First-principles data

- PbPu(HF2)2F4 (C2/m): DFT-r2SCAN nearest neighbours (H–F) 1.10 Å, nearest neighbours (Pu–F) 2.14 Å, nearest neighbours (Pb–F) 2.48 Å
- intermetallic Sr2Pt2In3Sn (Cm): DFT-r2SCAN nearest neighbours (Pt–Sn) 2.76 Å, nearest neighbours (Pt–In) 2.78 Å, nearest neighbours (Sr–Pt) 3.15 Å
- intermetallic LaYCu3 (Cmcm): DFT-r2SCAN nearest neighbours (Cu–Cu) 2.48 Å, nearest neighbours (Y–Cu) 2.90 Å, nearest neighbours (La–Cu) 3.11 Å
- FeCrO4F (C2/c): r2SCAN+U nearest neighbours (Cr–O) 1.64 Å, nearest neighbours (Fe–F) 1.95 Å
- Hf2V3P2 (C2/m): DFT-r2SCAN nearest neighbours (V–P) 2.40 Å, nearest neighbours (Hf–P) 2.66 Å
- BaPdAuGa2 (P4/nmm): DFT-r2SCAN nearest neighbours (Pd–Ga) 2.55 Å, nearest neighbours (Au–Ga) 2.68 Å, nearest neighbours (Ba–Pd) 3.44 Å
- Pb2ScSbO6 (C2/c): DFT-r2SCAN nearest neighbours (Sb–O) 1.98 Å, nearest neighbours (Sc–O) 2.08 Å, nearest neighbours (Pb–O) 2.53 Å
- sodium niobium fluoride (NaNbF6) (R-3): DFT-r2SCAN nearest neighbours (Nb–F) 1.90 Å, nearest neighbours (Na–F) 2.27 Å
- intermetallic Pd7Cu4Sn (P-3m1): DFT-r2SCAN nearest neighbours (Cu–Cu) 2.45 Å, nearest neighbours (Pd–Cu) 2.54 Å, nearest neighbours (Pd–Sn) 2.61 Å
- tin arsenide (SnAs2) (Pa-3): r2SCAN+rVV10 nearest neighbours (As–As) 2.39 Å, nearest neighbours (Sn–As) 2.78 Å
- LaScGe2 (Pnma): DFT-r2SCAN nearest neighbours (Ge–Ge) 2.62 Å, nearest neighbours (Sc–Ge) 2.70 Å, nearest neighbours (La–Ge) 3.15 Å
- intermetallic CrFe2Zn (Cmm2): DFT-r2SCAN nearest neighbours (Cr–Fe) 2.47 Å, nearest neighbours (Fe–Fe) 2.47 Å, nearest neighbours (Zn–Zn) 2.47 Å
- intermetallic Co13Ga3 (Amm2): DFT-r2SCAN nearest neighbours (Co–Co) 2.45 Å, nearest neighbours (Co–Ga) 2.46 Å
- rubidium silver cadmium telluride (RbAgCdTe2) (I-4m2): r2SCAN+rVV10 nearest neighbours (Ag–Te) 2.89 Å, nearest neighbours (Cd–Te) 2.89 Å, nearest neighbours (Rb–Te) 3.80 Å
- strontium platinum silicide (SrPt5Si2) (Immm): DFT-r2SCAN nearest neighbours (Pt–Si) 2.37 Å, nearest neighbours (Sr–Si) 3.22 Å
- C7H14Br2O3 (Pmn21): r2SCAN+rVV10 nearest neighbours (C–H) 1.08 Å, nearest neighbours (C–O) 1.42 Å, nearest neighbours (C–Br) 1.94 Å
- PdAg3 (Pm-3m): DFT-r2SCAN nearest neighbours (Pd–Ag) 2.86 Å
- intermetallic Ni2Rh4IrPt (P4/mmm): DFT-r2SCAN nearest neighbours (Ni–Rh) 2.64 Å, nearest neighbours (Rh–Ir) 2.64 Å, nearest neighbours (Ni–Pt) 2.66 Å
- barium tungsten nitride (BaWN3) (P1): DFT-r2SCAN nearest neighbours (N–N) 1.46 Å, nearest neighbours (W–N) 1.77 Å, nearest neighbours (Ba–N) 2.67 Å
- VPd4Al (P4/mmm): DFT-r2SCAN nearest neighbours (Pd–Al) 2.57 Å, nearest neighbours (V–Pd) 2.68 Å
- CsH3F4 (R-3c): DFT-r2SCAN nearest neighbours (H–F) 0.98 Å, nearest neighbours (Cs–F) 3.05 Å
- BaRu(BO3)2 (R-3): DFT-r2SCAN nearest neighbours (B–O) 1.37 Å, nearest neighbours (Ru–O) 1.99 Å, nearest neighbours (Ba–O) 2.73 Å
- Mg2NiIr3Ge4 (P-4m2): DFT-r2SCAN nearest neighbours (Ir–Ge) 2.42 Å, nearest neighbours (Ni–Ge) 2.42 Å, nearest neighbours (Mg–Ge) 3.00 Å
- Cs2NaPu3O12 (R-3m): DFT-r2SCAN nearest neighbours (Pu–O) 1.80 Å, nearest neighbours (Na–O) 2.33 Å, nearest neighbours (Cs–O) 3.35 Å